DFT results

ZnSe (zinc selenide), temperature: 300, mass of: Zn, mass: 24.3 by Boltzmann equation in r2SCAN+rVV10, with Zn's mass set to 24.3 => coherence fraction κ_C/(κ_P + κ_C) at room temperature from r2SCAN BTE calculations with one element's mass modified 0.77 %, Γ_4ph/Γ_total of heat-carrying phonons at room temperature (r2SCAN, BTE, mass of one element changed) 18.6 %, κ-weighted median phonon MFP at room temperature with mass substitution on one element (Boltzmann transport, r2SCAN meta-GGA) 209.3 nm, κ_L along a at room temperature (BTE, r2SCAN, one element's mass modified) 34.21 W/mK, κ_L along b at room temperature (r2SCAN, phonon BTE, modified mass for one element) 34.21 W/mK, κ_ph ∥ c (300 K, phonon BTE, DFT-r2SCAN, modified mass for one element) 34.21 W/mK
BaBe2N2 (barium beryllium nitride) (space group I4/mcm), temperature: 300, mass of: Ba, mass: 12.0 by Boltzmann equation in r2SCAN, with Ba's mass set to 12 => coherence fraction κ_C/(κ_P + κ_C) at room temperature from r2SCAN BTE calculations with one element's mass modified 2.81 %, Γ_4ph/Γ_total of heat-carrying phonons at room temperature (r2SCAN, BTE, mass of one element changed) 18.0 %, κ-weighted median phonon MFP at room temperature with mass substitution on one element (Boltzmann transport, r2SCAN meta-GGA) 25.0 nm, κ_L along a at room temperature (BTE, r2SCAN, one element's mass modified) 21.71 W/mK, κ_L along b at room temperature (r2SCAN, phonon BTE, modified mass for one element) 21.71 W/mK, κ_ph ∥ c (300 K, phonon BTE, DFT-r2SCAN, modified mass for one element) 7.48 W/mK
Y2O2(O2) (space group C2/m), temperature: 300, mass of: O, mass: 64.0 by Boltzmann equation in r2SCAN, with O's mass set to 64 => coherence fraction κ_C/(κ_P + κ_C) at room temperature from r2SCAN BTE calculations with one element's mass modified 1.81 %, Γ_4ph/Γ_total of heat-carrying phonons at room temperature (r2SCAN, BTE, mass of one element changed) 6.5 %, κ-weighted median phonon MFP at room temperature with mass substitution on one element (Boltzmann transport, r2SCAN meta-GGA) 20.3 nm, κ_L along a at room temperature (BTE, r2SCAN, one element's mass modified) 13.19 W/mK, κ_L along b at room temperature (r2SCAN, phonon BTE, modified mass for one element) 11.68 W/mK, κ_ph ∥ c (300 K, phonon BTE, DFT-r2SCAN, modified mass for one element) 12.37 W/mK
AuSbSe (space group Pca21), temperature: 300, mass of: Sb, mass: 74.9 by Boltzmann equation in r2SCAN+D4, with Sb's mass set to 74.9 => coherence fraction κ_C/(κ_P + κ_C) at room temperature from r2SCAN BTE calculations with one element's mass modified 2.00 %, Γ_4ph/Γ_total of heat-carrying phonons at room temperature (r2SCAN, BTE, mass of one element changed) 15.0 %, κ-weighted median phonon MFP at room temperature with mass substitution on one element (Boltzmann transport, r2SCAN meta-GGA) 37.6 nm, κ_L along a at room temperature (BTE, r2SCAN, one element's mass modified) 0.65 W/mK, κ_L along b at room temperature (r2SCAN, phonon BTE, modified mass for one element) 5.49 W/mK, κ_ph ∥ c (300 K, phonon BTE, DFT-r2SCAN, modified mass for one element) 4.86 W/mK